DFT results

YNiCu, (110)-cut slab, ~9 Å thick, indexed on the ordered crystal's axes, outermost Cu replaced by Zn | HSE06 | work function: 3.2 eV
HfTaNb2S8 (space group C2/m), sheet, 2 layers | r2SCAN | work function: 5.6 eV
Cu$_4$Al, (110)-cut slab, t$_{film}$ ≈ 12 Å, surface ∥ parent {210}_cubic | PBEsol | work function: 4.4 eV
EuHg$_3$, (0001)-cut slab, ~8 Å thick | r2SCAN (remark: not the ground state) | work function: 3.7 eV
MgIr8 (space group I4/mmm), (110) surface, 11.5 Å film | PBEsol | work function: 5.5 eV
Au$_3$Sn$_2$(010) (space group Fdd2, no. 43), 3.5 Å thin film | r2SCAN | work function: 4.5 eV
Sr$_2$Pd$_2$Bi$_3$(100) (space group C2/m, no. 12), 10.6 Å thin film | r2SCAN | work function: 3.1 eV
Ba$_2$Au$_6$AgZn(010) (space group C2/m, no. 12), 13.8 Å thin film | PBEsol | work function: 4.1 eV
NbFeNi2 (space group I4/mmm), (100) surface, 9.0 Å film | PBEsol | work function: 4.4 eV
NiCu$_3$(11$\bar{2}$0) (space group R$\bar{3}$m, no. 166), 3.7 Å thin film | PBEsol | work function: 4.6 eV
Ti$_2$NbAl$_3$(11$\bar{2}$0) (space group P$\bar{3}$m1, no. 164), 9.0 Å thin film | optB88-vdW | work function: 4.2 eV
RhBiSe (space group P213), (001) surface, 9.4 Å film | PBEsol | work function: 4.6 eV
Ta$_3$Au$_2$(001) (space group I4/mmm, no. 139), 7.6 Å thin film | r²SCAN+SOC | work function: 4.9 eV
TiAl$_3$N$_4$(100) (space group I4/mmm, no. 139), 4.1 Å thin film | optB88-vdW | work function: 2.5 eV
IrRh2Zn (space group I4/mmm), (100) surface, 5.7 Å film | r2SCAN | work function: 5.2 eV
MnFe$_2$Ga(110) (space group Fm$\bar{3}$m, no. 225), 7.9 Å thin film | PBEsol (remark: not the ground state) | work function: 4.8 eV
Mn$_2$Ge(10$\bar{1}$0) (space group P$\bar{6}$2m, no. 189), 16.7 Å thin film | PBEsol | work function: 4.3 eV
SrAgCu (space group P-6m2), (11-20) surface, 8.9 Å film | LDA | work function: 3.0 eV
Sr$_3$Mg$_2$(101) (space group P4/mmm, no. 123), 12.3 Å thin film | r²SCAN+SOC | work function: 2.8 eV
NiZn$_2$Al$_6$(10$\bar{1}$0) (space group P$\bar{6}$2m, no. 189), 11.9 Å thin film | r²SCAN+rVV10 | work function: 4.5 eV
Ba2N2F (space group C2/c), (010) surface, 6.2 Å film | PBEsol | work function: 1.4 eV
Ta$_4$Pt$_5$Zn(101) (space group P4/mmm, no. 123), 11.1 Å thin film | r2SCAN | work function: 4.4 eV
TiCrMnAl(110) (space group F$\bar{4}$3m, no. 216), 8.4 Å thin film | r²SCAN+rVV10 (remark: doubtful) | work function: 4.5 eV
CaCu$_8$As$_4$(101) (space group I4/m, no. 87), 3.6 Å thin film | PBEsol | work function: 4.6 eV
CaMgIn (space group P4/nmm), (100) surface, 17.8 Å film | HISS | work function: 3.3 eV
Y$_5$Ru$_4$Ni(110) (space group P4/mmm, no. 123), 9.5 Å thin film | HISS | work function: 3.4 eV
Mg$_2$Au$_3$Bi(101) (space group P4/mmm, no. 123), 6.3 Å thin film | PBEsol | work function: 3.8 eV
Mn2Rh3Sb (space group P-3m1), (10-10) surface, 7.5 Å film | HSE06 | work function: 4.2 eV
BaPtAuBiSb(100) (space group P2$_1$/m, no. 11), 9.8 Å thin film | r2SCAN | work function: 3.7 eV
RuPt$_5$(110) (space group P4/mmm, no. 123), 7.7 Å thin film | HSE06 | work function: 5.6 eV
SrSc$_4$Zn$_5$(110) (space group P4/mmm, no. 123), 4.8 Å thin film | PBEsol | work function: 3.4 eV
Pt$_2$Cu$_5$(001) (space group C2/c, no. 15), 13.6 Å thin film | HSE06 | work function: 4.6 eV